DFT results

With MGGAC, we obtain for Mg2La3YO8 [Amm2] (remark: doubtful) a hole eff. mass (directional harmonic avg.) of 1.724 m0. Calculations on Hf3P4 [C2/m] with r²SCAN yield a calculated band gap of 0.00 eV. With HSE, we obtain for La2ScAlO6 [I4/m] (on the lattice of La2LuAlO6) a calculated band gap of 4.93 eV. With r2SCAN+D3(BJ), we obtain for ordered TiS0.5Se1.25Te0.25 [P3m1] a mean density of states in a window of roughly ±0.4 eV centred on E_F of 0.336 states/eV per atom. Calculations on Y2CoPd3 [R-3m] with GGA-PBEsol yield a K_0 of 133 GPa. With GFN1-xTB (tight binding), we obtain for alpha-Ga4GeO8 (ε_[010] = +1.5%, uniaxial) an energy difference ΔE with respect to the unstrained lattice of 1.316 meV atom⁻¹ and a longitudinal stress in uniaxial tension (+) or compression (−) of 2.390 GPa. Calculations on C5H5ClIAs [P2_1/m] (at a pressure of 2 GPa) with r²SCAN yield an average electron effective mass of 1.43 m0. With HSE, we obtain for BaCuO2 [Cmmm] (-0.8% uniaxial strain along [010]) an energy difference ΔE with respect to the unstrained lattice of 0.705 meV atom⁻¹ and a longitudinal stress in uniaxial tension (+) or compression (−) of -1.858 GPa.